{"compound": "FrYbCdTe3", "space_group": "Cmcm", "method": "r2SCAN+rVV10", "mean Bader basin volume (Fr) [Å³]": 43.8, "mean Bader basin volume (Yb) [Å³]": 16.9, "mean Bader basin volume (Cd) [Å³]": 22.3, "mean Bader basin volume (Te) [Å³]": 47.1}
{"compound": "BaIr4Ge6", "space_group": "Fmm2", "method": "DFT-r2SCAN", "states at Fermi level with spin-orbit coupling [per eV per atom]": 0.16}
{"compound": "Al8FeY2", "space_group": "P4/mmm", "method": "DFT-r2SCAN", "electrons per atom (filled shells, Y 4d)": 2.7, "band centre from the Fermi level (filled shells, Y 4d) [eV]": -2.48, "electrons per atom (filled shells, Fe 3d)": 7.0, "band centre from the Fermi level (filled shells, Fe 3d) [eV]": -2.01, "electrons per atom (filled shells, Al 3p)": 2.1, "band centre from the Fermi level (filled shells, Al 3p) [eV]": -3.24}
{"compound": "Zn2AuRh", "space_group": "P4/mmm", "method": "DFT-r2SCAN", "formation energy [eV/atom]": -0.38}
{"compound": "Ag2Ga2TeS3", "space_group": "C2", "method": "DFT-r2SCAN", "mean Bader basin volume (Ag) [Å³]": 22.4, "mean Bader basin volume (Ga) [Å³]": 13.8, "mean Bader basin volume (Te) [Å³]": 36.6, "mean Bader basin volume (S) [Å³]": 26.4}
{"compound": "CeCaK2O4", "space_group": "P2/m", "method": "r2SCAN shifted to the HSE06 gap", "onset of direct absorption at 1 per μm [eV]": 4.28, "calculated onset above band gap [eV]": 0.15, "onset of direct absorption at 10 per μm [eV]": 4.76, "direct absorption at 589 nm [per μm]": 0.00, "efficiency of an ideal solar cell 0.5 μm thick by direct absorption [%]": 0.0}
{"compound": "MgZr5P6", "space_group": "C2/m", "method": "DFT-r2SCAN", "mean interband ε2 from 800 to 2500 nm": 25}
{"compound": "Al4Zr9O3", "space_group": "P63/mmc", "method": "DFT-r2SCAN", "formation energy [eV/atom]": -1.38}
{"compound": "WTaCa2O6", "space_group": "P21/m", "method": "r2SCAN+U", "hole mass (along b) [m_e]": 1.6, "hole mass (along a) [m_e]": 3.9, "hole mass (along c) [m_e]": 17}
{"compound": "K2RbAsCl6", "space_group": "R3", "method": "DFT-HSE06", "calculated least direct gap [eV]": 4.59, "calculated band gap with spin-orbit coupling [eV]": 4.48}
{"compound": "Rh3SnB", "space_group": "R-3m", "method": "DFT-r2SCAN", "volume [Å³/atom]": 14.2}
{"compound": "orthorhombic lithium tetrahydroborate", "method": "DFT-r2SCAN", "calculated least direct gap [eV]": 7.61}